| Crystal | Space group | Theory | Direct contribution to the absorption coefficient at 589 nm [per μm] | Photovoltaic efficiency limit of a 0.5 μm film from direct optical transitions [%] |
|---|---|---|---|---|
| Ge19P4Br4 | P-43n | r²SCAN shifted to the HSE06 gap | 0.00 | 14.2 |
| cubic Sr₂NiIrO₆ | - | r²SCAN+U shifted to the HSE06 gap | 0.42 | 17.7 |
| Tl2TiBr6 | Fm-3m | r²SCAN+rVV10 shifted to the HSE06 gap | 0.00 | 10.1 |
| Na₈HfSb₄ | Fd3̄m | r²SCAN+rVV10 shifted to the HSE06 gap | 0.49 | 17.5 |
| Li₂MgSi | P4̄3m | r²SCAN shifted to the HSE06 gap | 2.5 | 10.2 |
| Zr3Ni3Bi4 | I-43d | r²SCAN shifted to the HSE06 gap + spin-orbit coupling | 79 | 12.3 |
| Sc₂RhAl | F4̄3m | r²SCAN shifted to the HSE06 gap | 120 | 13.4 |
| Ga₄SbAs₃ | P4̄3m | r²SCAN+rVV10 shifted to the HSE06 gap | 6.1 | 24.9 |